Compound	Symmetry	Theory	Remark	Energy of mixing ΔE_mix (reference states: NbS2 and WS2, both in space group R-3m) [meV/atom]
niobium tungsten sulfide (NbW3S8)	#166	GFN1-xTB (tight binding)	doubtful: it includes the strain energy of another functional's geometry	-42.25